Compound; Space group; System; Functional; Remark; Isotropic hyperfine parameter a(⁶⁹Ga) [MHz]; Ga-69 dipolar hyperfine constant A_dip (A∥ = A_iso + 2A_dip) [MHz]
wurtzite GaN; P63mc; Be(i)-P(N) complex, charge +1, spin 1/2, about Cs symmetry, nucleus: Ga with 4 N at 1.93 to 1.97 Å, 3.88 Å from the atom with the most spin; DD-PBE0 on HSE06 geometries; "this charge is never the stable one; the isotropic part lacks core polarization"; 45.4; 1.58
beta-Ga2O3; C2/m; Zr(Ga)-Be(Ga) complex, charge +1, spin 1/2, on the Ga site with 4 O at a mean 1.84 Å and the Ga site with 6 O at a mean 2.00 Å, about C1 symmetry, nucleus: Ga with 4 O at 1.83 to 1.88 Å, 3.35 Å from the atom with the most spin; hybrid DFT (HSE06); the isotropic part lacks core polarization; -3.26; 0.42
zinc-blende GaAs; F-43m; Pd on Ga's site, charge 0, spin 3/2, about Td symmetry, nucleus: Ga with 4 As at 2.45 Å, 8.01 Å from the atom with the most spin, mean of 12 alike; hybrid DFT (HSE06); "the ground state is unsure; the isotropic part lacks core polarization"; 4.57; 0.65
θ-Al2O3; C2/m; F on O's site next to Ga on Al's site, charge 0, spin 1/2, on the Al site with 4 O at a mean 1.77 Å and the O site with 3 Al at a mean 1.83 Å, about Cs symmetry, nucleus: Ga with 3 O at 1.87 to 1.89 Å, part of the defect and with the most spin; hybrid DFT (HSE06); "this charge is never the stable one; the isotropic part lacks core polarization"; 5336; 68.0
zinc-blende GaP; F-43m; V(P)-Mg(Ga) complex, charge -1, spin 1/2, about Cs symmetry, nucleus: Ga with 3 P at 2.38 to 2.41 Å, with the most spin; DD-PBE0 on HSE06 geometries; the isotropic part lacks core polarization; 1732; 67.2